Computed values

At the PBEsol level, Zr substituting for W (site 2 of 2) in monoclinic WO3 in P21/c (1 in 8) (remark: doubtful: the moment doesn't fit the electron count, so bands are partly filled on this k-mesh) shows a total spin moment m_s of the cell of 1.333 μ_B and a max. atomic spin moment m_s of 0.119 μ_B.
According to r2SCAN, Bi substituting for Sn in Na2CdSnTe4 in I-4 (1 in 4) has a total spin moment m_s of the cell of 1 μ_B and a max. atomic spin moment m_s of 0.129 μ_B.
At the PBEsol level, Vac_In⁰ in InGa₃AlN₅ in #44 (50-atom cell) (remark: doubtful: the run may have ended in a false, metastable or unconverged electronic or spin state) shows a total spin moment m_s of the cell of 1 μ_B and a max. atomic spin moment m_s of 0.469 μ_B.
At the r2SCAN+rVV10 level, Vac_Se⁰ in NaLaSe₂ in #166 (52-atom cell) (remark: doubtful: the moment doesn't fit the electron count, so bands are partly filled on this k-mesh) shows a total spin moment m_s of the cell of 1.029 μ_B and a max. atomic spin moment m_s of 0.065 μ_B.
According to r2SCAN+rVV10, Mn_Al (site 4 of 4) in kyanite (Al₂SiO₅) (1 in 8) has a total spin moment m_s of the cell of 4 μ_B and a max. atomic spin moment m_s of 3.436 μ_B.
According to TPSS, Fe_Al in high-temperature hexagonal BaAl₂O₄ (25% Fe) has a total spin moment m_s of the cell of 5 μ_B and a max. atomic spin moment m_s of 3.570 μ_B.
According to r2SCAN, a neutral N interstitial in YSc2InN4 in Pmmm (32-atom cell) has a total spin moment m_s of the cell of 1 μ_B and a max. atomic spin moment m_s of 0.293 μ_B.
According to r2SCAN+D4, Arᵢ⁰ in NaSrCuF₆ in #149 (27-atom cell) has a total spin moment m_s of the cell of 6 μ_B and a max. atomic spin moment m_s of 1.234 μ_B.
According to LDA, a neutral Ge-on-Te antisite (site 2 of 7) in ScGeSb3Te7 in P3m1 (36-atom cell) has a total spin moment m_s of the cell of 0.034 μ_B and a max. atomic spin moment m_s of 0.004 μ_B.
At the PBEsol level, Npᵢ⁰ in NpAs₂ in #129 (24-atom cell) (remark: doubtful) shows a total spin moment m_s of the cell of 25.03 μ_B.
At the mTASK level, Ir_Mg in MgC₂ in #136 (1 in 16) shows a total spin moment m_s of the cell of 0.990 μ_B and a max. atomic spin moment m_s of 0.871 μ_B.
According to PBEsol, Ag_Sr in Sr₃ScRhO₆ in #167 (1 in 12) (remark: doubtful) has a total spin moment m_s of the cell of 0.443 μ_B and a max. atomic spin moment m_s of 0.060 μ_B.